Computed values

Formula  Space group  Theory  Result
Rb6Sn3Cl14  P3  r2SCAN+rVV10  Cl 3p-band center vs. VBM (occupied states) -2.42 eV
Ba2CaCu3O6  P4/mmm  DFT-r2SCAN  d ln μ/d ln V of the magnetic moment μ 3.95; bulk modulus under hydrostatic loading 84.9 GPa